- Al2STe2 (Imm2): PBEsol electron effective mass m* 0.38 m₀
- TlGeSbI6 (P312): WC electron effective mass m* 0.37 m₀
- AlGaS3 (Cc): WC electron effective mass m* 0.28 m₀
- Pt3S4O2 (R3): r2SCAN+rVV10 electron effective mass m* 0.56 m₀
- lutetium orthotantalate (I-4m2): r²SCAN (remark: doubtful) electron effective mass m* 0.52 m₀
- KLiBe2Sb2 (P-3m1): PBEsol electron effective mass m* 0.40 m₀
- GaAlBAs3 (C222_1): PBEsol electron effective mass m* 0.34 m₀
- Ag2CdSiS4 (Pmn2_1): LDA electron effective mass m* 0.17 m₀
- Ca2AuN (R-3m): PBEsol (remark: doubtful) electron effective mass m* 0.13 m₀
- LuZnPO (R-3m): r²SCAN electron effective mass m* 0.34 m₀
- LiNaNb2O6 (Pmm2): LDA (remark: doubtful) electron effective mass m* 0.45 m₀
- Cs4Au2PAs (Amm2): PBEsol electron effective mass m* 0.38 m₀
- PbLu2O4 (Cmcm): r2SCAN+rVV10 electron effective mass m* 0.44 m₀
- Al2SbAs (P-4m2), 1 + 1 superlattice: HLE17 electron effective mass m* 0.14 m₀
- scandium orthovanadate (P2/c): TASK (remark: doubtful) electron effective mass m* 3.35 m₀
- Cd2Zn2Se3Te (R3m): HSE06 electron effective mass m* 0.12 m₀